Calculated properties

Ruddlesden-Popper Sr2TiO4 | DFT-r2SCAN | crystal density 5.01 g cm⁻³ | formation energy with respect to competing phases -11 meV per atom | cohesion energy 6.15 eV/atom; vs observed: density = 4.7 g/cm³
hexagonal Ta5WC4 [P63/mmc, No. 194] | DFT-r2SCAN | crystal density 15.08 g cm⁻³ | formation energy with respect to competing phases 140 meV per atom | cohesion energy 8.33 eV/atom | N(EF) 0.45 per eV per atom
Pb2TeS [R-3m] | DFT-PBE | crystal density 7.68 g cm⁻³ | formation energy with respect to competing phases 23 meV per atom | cohesion energy 3.30 eV/atom
tetragonal TlFeCl4 [I41/a, No. 88] | r2SCAN+U+rVV10 | crystal density 3.90 g cm⁻³ | formation energy with respect to competing phases 5 meV per atom
monoclinic Na5Hg3 [C2/m, No. 12] | DFT-PBE | crystal density 5.11 g cm⁻³ | formation energy with respect to competing phases 4 meV per atom | cohesion energy 0.95 eV/atom | N(EF) 0.39 per eV per atom
orthorhombic TiTaN3 [Pnma, No. 62] | DFT-r2SCAN | crystal density 9.50 g cm⁻³ | cohesion energy 6.74 eV/atom | N(EF) 0.053 per eV per atom
hexagonal LiLuGe [P63mc, No. 186] | DFT-r2SCAN | crystal density 7.56 g cm⁻³ | formation energy with respect to competing phases 31 meV per atom | cohesion energy 3.99 eV/atom | N(EF) 0.14 per eV per atom
rhombohedral W3N5H3 [R3m, No. 160] | DFT-HSE06 | crystal density 10.23 g cm⁻³
tetragonal CaMnBi2 [P4/nmm, No. 129] | DFT-r2SCAN | crystal density 7.52 g cm⁻³ | cohesion energy 2.98 eV/atom | N(EF) 0.238 per eV per atom
triclinic NiMn(OH)6 [P1, No. 1] | r2SCAN+U+rVV10 | crystal density 3.31 g cm⁻³ | formation energy with respect to competing phases 23 meV per atom
trigonal CsAu3P2H2 [P-3m1, No. 164] | r2SCAN+rVV10 | crystal density 6.60 g cm⁻³ | formation energy with respect to competing phases 10 meV per atom | cohesion energy 3.24 eV/atom
rhombohedral LiU(BO3)2 [R-3, No. 148] | DFT-r2SCAN | crystal density 5.59 g cm⁻³ | formation energy with respect to competing phases 64 meV per atom | cohesion energy 6.50 eV/atom